Computed values

Q: What does LDA give for MoWCr2Si8 [P-1, #2] (remark: doubtful: it includes the strain energy of another functional's geometry)?
A: The formation energy from the elements is -0.45 eV/atom.

Task: estimate the HSE06@PBE result for a (100)-oriented K2HgO2 surface [I4/mmm, #139] (5.8 Å film).
Answer: E_vac − E_VBM 4.32 eV

Q: What does PET-OMat-S (machine-learned potential) give for a neutral Ge vacancy (site 7 of 8) in Ge2Si [P3m1] (48-atom cell, Ge-rich)?
A: The E_form is 2.55 eV.

Task: estimate the WC result for a (100)-oriented TiSi surface [Cmmm, #65] (7.3 Å film).
Answer: density of states N(E) averaged over approximately E_F ± 0.2 eV 0.710 states/eV per atom

Q: What does LDA+U give for the (11-20) facet of geikielite (MgTiO3) [R-3, #148] (5.1 Å film)?
A: The E_vac − E_VBM is 6.94 eV.

Q: What does r2SCAN+D3(BJ) give for a sheet of Bi5SbTe9 [Cm] (2 layers)?
A: The average nearest-neighbour interatomic distance is 3.070 angstrom, the out-of-plane distance between the outermost atoms is 18.02 angstrom and the mean interlayer d-spacing is 10.49 angstrom.

Task: estimate the PBEsol result for a (100)-oriented PtAuSn8 surface [C222, #21] (12.9 Å film) (remark: doubtful: the cells may differ in a second way, such as a distortion that only some of them made, so their differences needn't come from the stated change).
Answer: density of states N(E) averaged over approximately E_F ± 0.2 eV 0.457 states/eV per atom

Q: What does SevenNet-l3i5 (machine-learned potential) give for Hf2SnGeSi4O16 [P-4m2, #115]?
A: The highest zone-center phonon frequency of the computed cell is 1058 cm^-1 and the enthalpy of mixing ΔH_mix from the I-4m2 end members HfSnSi2O8 and HfGeSi2O8 is 4.885 meV/atom.

Task: estimate the PBEsol result for carbon substituting for nitrogen in willemite-II Si3N4 (1 in 16).
Answer: lattice constant a 6.481 angstrom, mean distance between the dopant and its 3 nearest neighbours 1.822 angstrom and ΔV_atom/V_atom 1.192 %

Q: What does PBE give for a (001)-oriented monoclinic ZrO2 surface [P21/c, #14] (5.3 Å film)?
A: The E_vac − E_VBM is 7.04 eV.

Task: estimate the r2SCAN result for a neutral gold antisite on the indium site (11-fold site) in RbAu4In6 [P-6m2, #187] (33-atom cell) (remark: doubtful).
Answer: density of states N(E) averaged over approximately E_F ± 0.4 eV 0.302 states/eV per atom

Task: estimate the PBEsol result for Nb6C2N [P312, #149].
Answer: formation energy from the elements -0.76 eV/atom

Q: What does PBE give for a (100)-oriented Cs2ZrPAs surface [Immm, #71] (7.8 Å film)?
A: The average nearest-neighbour interatomic distance is 2.942 angstrom, the slab thickness between the outermost nuclei is 6.074 angstrom and the smallest interatomic separation is 2.431 angstrom.

Task: estimate the PBE result for a (0001)-oriented β-Sn3N4 surface (3.4 Å film).
Answer: E_vac − E_CBM 5.06 eV

Task: estimate the PBEsol result for HfW3O8 [C2/m, #12].
Answer: formation energy from the elements -2.27 eV/atom

Q: What does MACE-MPA-0 (machine-learned potential) give for PtNiGeSi [P21/m, #11]?
A: The B_0 is 146 GPa.

When Ge2Sb2Te5 (layered tetradymite-like, P-3m1) is measured, the formation enthalpy is -96.16 kJ/mol (298 K, silver-saturated, extrapolated from 455-505 K, EMF of galvanic cells).
Q: What does revTPSS give for Ge2Sb2Te5 [Cm, #8] (remark: doubtful: it includes the strain energy of another functional's geometry)?
A: The formation energy from the elements is -0.08 eV/atom.

Q: What does r2SCAN give for a neutral Ge vacancy in zinc-blende SiGe [F-43m] (54-atom cell)?
A: The average outward breathing displacement of the defect's nearest neighbours is -0.165 angstrom and the maximum change in position of a host atom is 0.165 angstrom.

Task: estimate the r2SCAN result for a sheet of H2CrO2 [Cmc21] (1 layer) (remark: not the ground state).
Answer: highest spin moment of any atom 2.967 Bohr magnetons

Q: What does SevenNet-l3i5 (machine-learned potential) give for Ni3Cu [I4/mmm, #139]?
A: The formation energy from the elements is 0.03 eV/atom.

Q: What does revTPSS give for Sn2GeSi5 [P-42m]?
A: The calculated largest gap near E_F is 0.223 eV and the calculated occupied-unoccupied gap is 0.223 eV.

Q: What does PBEsol give for K2Cu2Cl3Br3 [Cm, #8]?
A: The volumetric mass density is 3.691 g/cc, the average nearest-neighbour interatomic distance is 2.518 angstrom, the lattice constant a is 11.80 angstrom, the unit cell dimension b is 6.757 angstrom, the c-axis lattice parameter is 6.245 angstrom and the β (conventional cell) is 94.68 °.

Task: estimate the r2SCAN+D3(BJ) result for phosphorus substituting for selenium (site 7 of 8) in Ta3MoSe8 [Cm, #8] (6.25% P).
Answer: lattice constant a 25.64 angstrom, unit cell dimension b 3.420 angstrom, c-axis lattice parameter 5.919 angstrom, mean distance between the dopant and its 3 nearest neighbours 2.432 angstrom and ΔV_atom/V_atom -0.405 %

Task: estimate the PBE result for palladium substituting for nickel in PtNiSi2 [Pmn21, #31] (under -3.6% of biaxial strain in the (010) plane (on the ordered crystal's own axes), 25% Pd).
Answer: density of states N(E) averaged over approximately E_F ± 0.4 eV 0.277 states/eV per atom